r²SCAN+rVV10 gives monoclinic I4K3Rb (space group P2/c) a number of 4p electrons per rubidium atom in filled states of 6.0, an occupied Rb 4p band center relative to the valence band maximum of -9.35 eV, a number of 3p electrons per potassium atom in filled states of 6.0, an occupied K 3p band center relative to the valence band maximum of -12.27 eV, a number of 5p electrons per iodine atom in filled states of 5.7 and an occupied I 5p band center relative to the valence band maximum of -0.55 eV.
r2SCAN gives orthorhombic La3Rh2Si3 (space group Cmcm) a number of 5d electrons per lanthanum atom in filled states of 2.2, an occupied La 5d band centre relative to EF of -2.27 eV, a number of 4f electrons per lanthanum atom in filled states of 0.2, an occupied La 4f band centre relative to EF of -1.69 eV, a number of 4d electrons per rhodium atom in filled states of 8.3 and an occupied Rh 4d band centre relative to EF of -2.88 eV.
r²SCAN+rVV10 predicts that orthorhombic Ra3SrTe4 (space group Cmmm) has a number of 5s electrons per tellurium atom in filled states of 1.9, an occupied Te 5s band center relative to the valence band maximum of -9.28 eV, a number of 5p electrons per tellurium atom in filled states of 5.4 and an occupied Te 5p band center relative to the valence band maximum of -0.92 eV.
r²SCAN+rVV10 gives InSb2Te (space group C2/m) a number of 5s electrons per indium atom in filled states of 1.4, an occupied In 5s band centre relative to EF of -5.09 eV, a number of 5p electrons per indium atom in filled states of 1.7, a number of 5s electrons per antimony atom in filled states of 1.7, an occupied Sb 5s band centre relative to EF of -9.25 eV and a number of 5p electrons per antimony atom in filled states of 3.2.
r²SCAN+rVV10 predicts that (H3O)Sc(H5O2)F5·2H2O (space group Pc) has a number of 2p electrons per fluorine atom in filled states of 5.6 and an occupied F 2p band center relative to the valence band maximum of -1.89 eV.
r²SCAN+U predicts that rhombohedral F12K2Ni3Tl (space group R-3m) has a number of 3d electrons per nickel atom in filled states of 8.0, an occupied Ni 3d band centre relative to EF of -2.38 eV, a number of 2p electrons per fluorine atom in filled states of 5.7 and an occupied F 2p band centre relative to EF of -3.24 eV.
r2SCAN predicts that hexagonal ScTiZn6 (space group P-6m2) has a number of 3d electrons per scandium atom in filled states of 2.5, an occupied Sc 3d band centre relative to EF of -1.78 eV, a number of 3d electrons per titanium atom in filled states of 3.4, an occupied Ti 3d band centre relative to EF of -1.41 eV, a number of 3d electrons per zinc atom in filled states of 10 and an occupied Zn 3d band centre relative to EF of -7.52 eV.
r²SCAN+rVV10 predicts that monoclinic C6H12N6O8Pt (space group P21/c) has a number of 5d electrons per platinum atom in filled states of 8.4, an occupied Pt 5d band center relative to the valence band maximum of -2.27 eV, a number of 2p electrons per carbon atom in filled states of 1.6, an occupied C 2p band center relative to the valence band maximum of -7.49 eV, a number of 2p electrons per oxygen atom in filled states of 4.6 and an occupied O 2p band center relative to the valence band maximum of -5.31 eV.
r2SCAN predicts that Ti2NiIr2CuAl2 (space group P-4m2) has a number of 3d electrons per copper atom in filled states of 9.7, an occupied Cu 3d band centre relative to EF of -3.58 eV, a number of 3p electrons per aluminum atom in filled states of 2.6 and an occupied Al 3p band centre relative to EF of -3.97 eV.
r2SCAN predicts that orthorhombic CuPd2Pt7Sb2 (space group Cmmm) has a number of 5s electrons per antimony atom in filled states of 1.6, an occupied Sb 5s band centre relative to EF of -10.04 eV, a number of 5p electrons per antimony atom in filled states of 3.1 and an occupied Sb 5p band centre relative to EF of -5.08 eV.
r2SCAN predicts that orthorhombic Be5Rh6Ta (space group Immm) has a number of 5d electrons per tantalum atom in filled states of 3.6, an occupied Ta 5d band centre relative to EF of -3.98 eV, a number of 4d electrons per rhodium atom in filled states of 8.2 and an occupied Rh 4d band centre relative to EF of -2.92 eV.
r2SCAN predicts that tetragonal FGeLaZn (space group P4/nmm) has a number of 5d electrons per lanthanum atom in filled states of 1.7, an occupied La 5d band centre relative to EF of -4.12 eV, a number of 4f electrons per lanthanum atom in filled states of 0.2, an occupied La 4f band centre relative to EF of -2.84 eV, a number of 3d electrons per zinc atom in filled states of 9.9 and an occupied Zn 3d band centre relative to EF of -7.85 eV.